When In₄AlPAs₄ (space group Imm2) is calculated with PBEsol+D3(BJ) (remark: doubtful: it includes the strain energy of another functional's geometry), the formation energy from the elements is -0.2 eV/atom.
When LaCu₆As₂ (space group P4/mmm) is calculated with mBEEF (remark: doubtful: it includes the strain energy of another functional's geometry), the formation energy from the elements is -0.4 eV/atom.
We ran LAK on Pb₂SnHgTe₄ (space group Cmmm) (remark: doubtful: it includes the strain energy of another functional's geometry) and found that its formation energy from the elements is -0.2 eV/atom.
When LaPt₃B (space group P4mm) is calculated with HSE, the formation energy from the elements is -1.0 eV/atom.